compound & space group & system & theory & remark & result \\
\hline
MgHfGa$_{2}$ & P4/mmm & - & r2SCAN meta-GGA & - & crystal density 8.128 g cm⁻³; average nearest-neighbor distance 2.887 angstrom; lattice parameter along the a axis 4.201 angstrom; length of lattice vector c 3.962 angstrom; Hf-site bond length averaged over the 12 nearest neighbours 2.915 angstrom \\
Na$_{2}$WO$_{4}$ & I-42m & - & v2-sregTM & - & calculated bandgap energy 4.7 eV \\
Hg$_{3}$Te$_{2}$I$_{2}$ & I2$_{1}$3 & - & r2SCAN meta-GGA & - & reciprocal of the direction-averaged inverse hole effective mass 0.987 mₑ \\
Mo$_{2}$IrCuAl$_{2}$ & F222 & - & DFT (PBEsol) & - & average DOS within approximately ±0.2 eV of the Fermi level 0.440 states/eV per atom; G$_{Hill}$ 60.24 GPa; VRH-averaged elastic modulus E 164.9 GPa; directionally averaged bare plasma frequency 3.642 eV; direction-averaged ρλ 16.82 10⁻¹⁶ Ω m²; Poisson's ratio ν$_{H}$ in the Hill approximation 0.368 \\
body-centered cubic K & - & -2% biaxial strain in the (001) plane & optPBE-vdW & - & (ρλ)_ab 21.75 10⁻¹⁶ Ω m²; (ρλ)_c 21.66 10⁻¹⁶ Ω m²; strain-induced change in total energy 0.638 meV/atom; average in-plane normal stress (+ tensile, − compressive) -0.047 GPa \\
BiSb3O8 & C2 & +3% biaxial strain in the (001) plane & MS1 & - & mean atomic volume 14 Å³ per atom \\
AgInSnTe4 & I-4 & - & PBEsol+D3(BJ) & - & reciprocal of the direction-averaged inverse hole effective mass 0.169 mₑ \\
Sc$_{4}$Te$_{3}$ & R-3m & on the lattice of Sc4Se3 & DFT-LDA & - & average DOS within approximately ±0.2 eV of the Fermi level 0.597 states/eV per atom \\
SnGeO$_{4}$ & Pmmm & - & WC & - & calculated direct band gap 0.905 eV \\
Cd$_{5}$S$_{3}$Te$_{2}$ & I-4m2 & -1.5% uniaxial strain along [001] & revPBE0 & - & calculated direct band gap 2.134 eV \\
MgCdSSe & P3m1 & - & r2SCAN meta-GGA & - & lattice parameter along the a axis 4.173 angstrom; length of lattice vector c 6.816 angstrom; crystal density 4.003 g cm⁻³; average nearest-neighbor distance 2.531 angstrom; shortest Se–neighbor distance in the first coordination shell 2.579 angstrom; d$_{max}$ from Se to its first coordination shell 2.619 angstrom \\
Pb$_{3}$SnSe$_{4}$ & C2/m & - & HISS & - & mean atomic volume 29 Å³ per atom \\
Sr$_{9}$Te$_{2}$Se & C2/m & - & r2SCAN meta-GGA & - & mean atomic volume 48 Å³ per atom \\
Si$_{3}$Ge$_{7}$ & R3m & - & PET-OMAD-S (machine-learned potential) & - & mean atomic volume 22 Å³ per atom \\
Ta$_{6}$AgAu$_{3}$ & Amm2 & - & r2SCAN meta-GGA & - & crystal density 16.90 g cm⁻³; average nearest-neighbor distance 2.823 angstrom; lattice parameter along the a axis 4.772 angstrom; unit-cell parameter b 4.772 angstrom; length of lattice vector c 15.40 angstrom; average distance d$_{avg}$ from Au to the 14 nearest atoms 3.024 angstrom \\
CdZrPbO5 & P-1 & - & DFT (PBEsol) & - & formation energy from the elements -1.8 eV atom⁻¹ \\
Cd$_{3}$SeTe$_{2}$ & Imm2 & - & DFT (PBEsol) & - & lowest optical-branch frequency at the BZ center (negative for an imaginary mode) 35.05 cm⁻¹; mean κ$_{lat}$ (T = 300 K) 4.848 W/mK; average κ$_{L}$ at room temperature (isotopically pure) 4.905 W/mK \\
MoHf$_{2}$C$_{3}$ & P3m1 & - & OFR2 & - & formation energy from the elements -0.2 eV atom⁻¹ \\
SnBr$_{2}$I$_{2}$ & C2/c & - & DFT-LDA & - & calculated bandgap energy 1.7 eV \\
CdCN$_{2}$ & R-3m & +3% shear strain between [0001] and [11-20] & N12 & without LO-TO splitting & ω$_{max}$(Γ) 2134 cm⁻¹ \\
NOClF4 & I4cm & at 4.5 GPa & r2SCAN+D3(BJ) & doubtful & lattice parameter along the a axis 5.932 angstrom; length of lattice vector c 9.695 angstrom \\
HfPtCu$_{4}$ & F-43m & - & HSE06 hybrid DFT & - & average DOS within approximately ±0.2 eV of the Fermi level 0.306 states/eV per atom \\
MnIr$_{2}$ & Cmmm & +3.6% uniaxial strain along [010] & DFT-LDA & doubtful & mean atomic volume 13 Å³ per atom \\
Al4P3As & P-4m2 & -1% biaxial strain in the (001) plane & PBEsol on HSE06 bands + spin-orbit coupling & doubtful & isotropic average of the electron mobility at room temperature 685.8 cm2/V·s; electron drift mobility at room temperature, perpendicular to the strain plane 876.0 cm2/V·s; μ$_{h}$ (300 K, directional average) 175.3 cm2/V·s; mean mobility of holes parallel to the strained plane at room temperature 194.1 cm2/V·s; p-type carrier mobility at room temperature, perpendicular to the plane of applied strain 137.8 cm2/V·s \\